Computed values

HfCo2Si2 (#69) / r2SCAN-L / electronic DOS in a window of about ±0.4 eV centered on the Fermi energy 0.533 states/eV per atom
Ca3YLu2Co6 (Cmmm) / HSE12 / electronic DOS in a window of about ±0.4 eV centered on the Fermi energy 0.425 states/eV per atom
InAuSr (#2) / DFT-LDA / electronic DOS in a window of about ±0.4 eV centered on the Fermi energy 0.541 states/eV per atom
AuCuAg2Sb2 (#115) / HSE06 hybrid DFT / electronic DOS in a window of about ±0.4 eV centered on the Fermi energy 0.248 states/eV per atom / maximum zone-centre phonon frequency ω_max of the modelled cell 152.3 cm-1 / energy relative to the composition-weighted average of AgCuSb and AgAuSb in their P4/nmm forms -1.115 meV atom⁻¹